DFT results

1. S2Se4Zr3 [P3m1]: rVV10 theoretical widest band gap in the vicinity of the Fermi level 0.328 eV, theoretical energy gap between occupied and unoccupied states 0.328 eV
2. CaCuO2 [P4/mmm], N on the O site, 1 of 16 replaced: r2SCAN+D3(BJ) substitution energy 4.62 eV
3. Ag3Pd13 [Amm2], Cu on the Pd site (site 5 of 7), 1 of 26 replaced: DFT (PBEsol) DOS within ~0.4 eV of E_F 1.362 states/eV per atom
4. ordered PtS0.25SeTe0.75 [Pm], neutral Pt monovacancy (site 4 of 4), 24-atom host supercell, chemical potentials taken from the elemental phases: hybrid DFT (HSE06) (remark: doubtful: it includes the strain energy of another functional's geometry) defect formation enthalpy ΔH_f 3.19 eV
5. AlCoHf [P31m], Zn on the Co site (9-fold site), 1 of 9 replaced: DFT (PBEsol) substitution energy 0.46 eV
6. S2Sc3(11-20) surface [R-3m], film thickness 7.1 Å: optB86b-vdW DOS within ~0.2 eV of E_F 0.974 states/eV per atom
7. ordered PdSe1.25S0.75 [R3]: MACE-MPA-0 (machine-learned potential) bulk modulus K 70 GPa
8. Fe5Ir [P4/mmm], (101) surface, 8.0 Å film: DFT (PBEsol) DOS within ~0.2 eV of E_F 1.148 states/eV per atom, spin polarisation near the Fermi level 1.04 %, largest on-site spin moment 2.910 μ_B
9. CuGaO4Sn2(100) surface [C2/m], film thickness 5.6 Å: SevenNet-l3i5 (machine-learned potential) γ_surf 0.23 J/m²
10. Al6NbNi3Ta2 [Cm], neutral Al monovacancy (site 1 of 6), 36 atoms per supercell: vdW-DF2 DOS within ~0.4 eV of E_F 0.674 states/eV per atom
11. Co4Mn(101) surface [I4/m], film thickness 8.7 Å: HISS (remark: doubtful: it includes the strain energy of another functional's geometry) γ_surf 1.97 J/m²
12. F6In2Zr(010) surface [C2/m], film thickness 7.7 Å: BEEF-vdW electron affinity χ 3.47 eV
13. Ga2LaPdRh [I-4m2], Ge on the Ga site, 1 of 10 replaced: DFT (r2SCAN) DOS within ~0.4 eV of E_F 0.598 states/eV per atom
14. La2Cr2CSi2 [I4/mmm]: hybrid DFT (HSE06) theoretical band gap 0.00 eV
15. CuPt2 [Cmcm]: rMS-RPBEl DOS within ~0.2 eV of E_F 0.968 states/eV per atom
16. Ta2V2CrMn [P4mm]: MS-B86bl DOS within ~0.4 eV of E_F 0.802 states/eV per atom
17. NiO6SrTe(11-20) surface [P312], film thickness 10.0 Å: DFT (r2SCAN) (remark: doubtful: the cells may be in different spin or electronic states, so their differences needn't come from the stated change) VBM depth below vacuum 6.29 eV
18. nickel disulfide(100) surface [Pnnm], film thickness 4.5 Å: DFT (LDA) work function Φ 4.87 eV
19. CaCu2Mg2 [I4/mmm]: optB88-vdW DOS within ~0.4 eV of E_F 0.462 states/eV per atom
20. CaMgS2(001) surface [Cmcm], film thickness 8.2 Å: HISS theoretical band gap 4.60 eV
21. tetragonal diplatinum silicide: DFT (r2SCAN) bulk modulus K 228 GPa
22. GaMg14Sn [Amm2], neutral Mg monovacancy (site 7 of 7), 32 atoms per supercell: DFT (PBEsol) DOS within ~0.4 eV of E_F 0.389 states/eV per atom
23. RuRh3, (100) film, about 8 Å thick, with Co for the outermost Ru: AM05 DOS within ~0.2 eV of E_F 1.637 states/eV per atom, spin polarisation near the Fermi level -16.11 %, largest on-site spin moment 1.829 μ_B
24. cubic perovskite STO, H on the O site, 1 of 24 replaced: SCAN+rVV10 (remark: doubtful: it includes the strain energy of another functional's geometry) substitution energy 4.64 eV
25. CrPt5 [Cmmm], (010) surface, 5.8 Å film: DFT (r2SCAN) γ_surf 1.80 J/m²
26. Co3Ni(100) surface [Pmmn], film thickness 4.0 Å: PBEsol+SOC DOS within ~0.2 eV of E_F 0.985 states/eV per atom, largest on-site spin moment 1.727 μ_B, maximum absolute m_orb over all atomic sites 0.082 μ_B
27. Cu2RuBr6 [R-3]: rev-vdW-DF2 theoretical band gap 0.00 eV
28. CrHfS2Te2 [P2/m], two-dimensional (2D) nanosheet, 1-layer: r2SCAN+rVV10 DOS within ~0.2 eV of E_F 0.317 states/eV per atom, spin polarisation near the Fermi level 51.78 %, largest on-site spin moment 2.941 μ_B
29. CaPt2ScTi(100) surface [I-4m2], film thickness 8.7 Å: DFT (r2SCAN) DOS within ~0.2 eV of E_F 1.100 states/eV per atom
30. OTeZr [P4/nmm], two-dimensional (2D) nanosheet, 2-layer-thick film: r2SCAN+rVV10 hole conductivity effective mass (directional harmonic mean) 0.326 m0
31. AgFSrTe(100) surface [P4/nmm], film thickness 10.7 Å: hybrid DFT (HSE06) electron affinity χ 2.34 eV
32. KLi2Sb2Sc [C2/m]: MS1 (remark: doubtful) conduction-band effective mass 0.83 m0